Computed values

Formula	Space group	Case	Method	Remark	Result
MgO	Fm-3m	+3% shear strain between [110] and [001]	r2SCAN+D4	-	strain-induced change in total energy 4.112 meV atom⁻¹; shear stress 4.804 GPa
ordered Mg0.5Zn0.5Te	#115	biaxially strained by -1.5% in the (001) plane	DFT-PBE	-	strain-induced change in total energy 2.317 meV atom⁻¹; direction-averaged in-plane stress σ_ip (positive for tension) -0.746 GPa
ordered Si0.5Ge0.5	#187	biaxially strained by +3.6% in the (0001) plane	DFT-PBE	-	strain-induced change in total energy 30.69 meV atom⁻¹; direction-averaged in-plane stress σ_ip (positive for tension) 5.663 GPa
3C-silicon carbide	#216	biaxially strained by -0.5% in the (001) plane	Tersoff (force field)	-	strain-induced change in total energy 0.683 meV atom⁻¹; direction-averaged in-plane stress σ_ip (positive for tension) -2.124 GPa
ordered In0.5Al0.5N	#166	[1-100], [0001] shear strain component = +3.38%	DFT (LDA)	-	strain-induced change in total energy 4.746 meV atom⁻¹; shear stress 4.405 GPa
B1 scandium antimonide	-	biaxially strained by -1% in the (110) plane	MACE-MPA-0 (machine-learned potential)	-	strain-induced change in total energy 2.091 meV atom⁻¹; direction-averaged in-plane stress σ_ip (positive for tension) -1.334 GPa
rock-salt calcium selenide	-	biaxially strained by -1% in the (001) plane	PET-MAD-S 1.6 (machine-learned potential)	-	strain-induced change in total energy 2.121 meV atom⁻¹; direction-averaged in-plane stress σ_ip (positive for tension) -1.330 GPa
AlB2-type vanadium diboride	#191	[0001], [11-20] shear strain component = +2.25%	MACE-MPA-0 (machine-learned potential)	-	strain-induced change in total energy 3.177 meV atom⁻¹; shear stress 5.779 GPa
ordered ZnS0.5Te0.5	#160	(0001) plane strained biaxially by +2.25%, remaining dimensions unchanged	DFT-PBE	-	strain-induced change in total energy 10.11 meV atom⁻¹; direction-averaged in-plane stress σ_ip (positive for tension) 2.738 GPa
boron nitride	#216	biaxially strained by -0.5% in the (001) plane	non-SCC DFTB (tight binding)	-	strain-induced change in total energy 0.699 meV atom⁻¹; direction-averaged in-plane stress σ_ip (positive for tension) -3.570 GPa
ordered Mg0.5Zn0.5Se	#166	[11-20], [0001] shear strain component = +1.12%	DFT-PBEsol	-	strain-induced change in total energy 0.249 meV atom⁻¹; shear stress 0.369 GPa
hexagonal WC	P-6m2	+3% biaxial strain in the (0001) plane, other dimensions held	SevenNet-0 (machine-learned potential)	-	strain-induced change in total energy 44.34 meV atom⁻¹; direction-averaged in-plane stress σ_ip (positive for tension) 20.61 GPa
table salt	-	(001) plane strained biaxially by +1.5%, remaining dimensions unchanged	DFT (LDA)	-	strain-induced change in total energy 2.342 meV atom⁻¹; direction-averaged in-plane stress σ_ip (positive for tension) 1.136 GPa
hcp Li	P63/mmc	+3% uniaxial strain along [0001], other dimensions held	DFT-PBEsol	doubtful: the k-mesh, or the interpolation on it, may be too coarse	strain-induced change in total energy 1.798 meV atom⁻¹; axial stress under uniaxial loading (tensile positive) 1.045 GPa
gallium(III) arsenide	-	ε_[110] = +2.4%, uniaxial	PET-OMat-S (machine-learned potential)	-	strain-induced change in total energy 3.963 meV atom⁻¹; axial stress under uniaxial loading (tensile positive) 2.203 GPa
AlBN2	#8	biaxially strained by -1% in the (001) plane	r2SCAN+rVV10	-	strain-induced change in total energy 3.420 meV atom⁻¹; direction-averaged in-plane stress σ_ip (positive for tension) -5.810 GPa